Computed values

| Crystal | System | Theory | Remark | Carbon 1s electron binding energy below the Fermi level after calibration against a single experimental peak [eV] |
|---|---|---|---|---|
| clean Ru(0001) surface | C atom (bonded to 2 H and C, and to 3 Ru of the surface) of intact adsorbed (2,4-dimethylpentadienyl)(ethylcyclopentadienyl)ruthenium, coverage = 0.99/nm2 | RPBE ΔSCF on r2SCAN+rVV10 geometries | its lab check passed, but had no case like this; partly dissociated, with a bond stretched by over 18% | 284.82 |